Calculated properties

| Compound | Symmetry | Case | Functional | Remark | Result |
|---|---|---|---|---|---|
| tetragonal Ti4CrPd3 | P4/mmm, No. 123 | (110) surface plane, t_film = 4.1 Å | PBEsol+SOC | - | density of states N(E) averaged over approximately E_F ± 0.2 eV 1.487 states/eV per atom; largest local magnetic moment (spin contribution) 0.508 μ_B; highest atom-resolved orbital moment m_L in absolute value 0.007 μ_B |
| monoclinic W2Ru3Ir3 | Pm, No. 6 | neutral vacant tungsten site (VW) (site 1 of 2), calculated in a cell of 32 atoms | r2SCAN+D3(BJ)-ATM | - | density of states N(E) averaged over approximately E_F ± 0.4 eV 0.732 states/eV per atom |
| tetragonal Mn3Fe | I4/mmm, No. 139 | (100) surface plane, t_film = 3.5 Å | HSE06 | - | magnetization M 3.8 μB per atom |
| monoclinic Lu5Ir2 | C2/c, No. 15 | (001) surface plane, t_film = 10.4 Å | vdW-DF2 | - | density of states N(E) averaged over approximately E_F ± 0.2 eV 0.914 states/eV per atom |
| trigonal Pt2AuAg3 | P-3m1, No. 164 | (0001) surface plane, t_film = 7.1 Å | GAM | doubtful | workfunction 4.6 eV |
| orthorhombic Ga3Al2B3P8 | P222, No. 16 | neutral boron-on-aluminum antisite (BAl), calculated in a cell of 32 atoms | HSE06 | - | calculated max. energy gap near E_F 1.624 eV; calculated occupied-unoccupied gap 1.624 eV |
| ZrTi2WN2 | Amm2 | (010) surface, 13.8 Å film | PBEsol | - | workfunction 3.6 eV |
| Ti4Mo3 | Cm | - | LDA | - | density of states N(E) averaged over approximately E_F ± 0.2 eV 1.190 states/eV per atom |